First-principles data

optB88-vdW//r2SCAN+rVV10 predicts that an inhibitor layer of butylamine (bound by BuNH2 + OH* → C4H10N* + H2O) on amorphous HfO2 with 6.7 OH per nm² (1.19 nm² cell) (remark: r2SCAN+rVV10 missed its lab check on layers' densities and losses; one patch of a glass that a learned potential made; the full layer is unfavourable at 200 °C and 100 Pa) has a maximum coverage before sites run out or added molecules gain over 0.5 eV less than the first of 4.2 molecules per nm².
optB88-vdW//r2SCAN+rVV10 gives an inhibitor layer of benzotriazole (bound by benzotriazole + OH* → C6H4N3* + H2O) on amorphous SiO2 with 4.1 OH/nm² (simulation cell cross-section 1.45 nm²) (remark: r2SCAN+rVV10 missed its lab check on layers' densities and losses; one patch of a glass that a learned potential made; the full layer is unfavourable at 200 °C and 100 Pa; the slab has a lower form) a maximum coverage before sites run out or added molecules gain over 0.6 eV less than the first of 2.1 molecules per nm².